{"compound": "hydroxylated α-cristobalite SiO2(101) with 4.9 single silanols per nm²", "system": "reaction O-SiH3* + H2O + H2O → O-SiH2(OH)* + H2 + H2O (co-reactant's ligand exchange; following O-H* + SiH3(NiPr2) → O-SiH3* + HNiPr2; the grafted Si is bonded to one O of the surface), lateral cell area of 1.63 nm²", "method": "HSE06-D3(BJ)//r²SCAN+rVV10", "remark": "not checked against measurements", "E_ads of both co-adsorbed molecules before reaction (negative if bound) [eV]": -1.36, "ΔE_rxn from the separated reactants to the separated products [eV]": -0.94, "reaction energy ΔE, separated reactants → separated products, at the most favorable site found [eV]": -1.27, "energy of reaction from isolated reactants to adsorbed products, before any product desorbs [eV]": -1.68, "energy change on desorption of both gaseous reaction products [eV]": 0.73}
{"compound": "Si(100)-(2×1) slab fully H-capped at the dimers, one H per dimer atom", "system": "etch step (*Si)2(*SiH)SiH + HF(g) + HF(g) → (*Si)2(*SiH)SiF + HF(g) + H2(g) (HF replacing H, with a second HF as the proton's relay), A = 1.18 nm² per surface cell", "method": "rev-vdW-DF2//r²SCAN+rVV10", "remark": "not checked against measurements", "pre-reaction coadsorption energy of both molecules, negative when bound [eV]": -0.48, "ΔE_rxn (separated reactants → separated products) [eV]": -0.98, "energy of reaction from the isolated reactants to the adsorbed products, without desorption [eV]": -1.37, "energy required to desorb both product molecules into the gas phase [eV]": 0.38}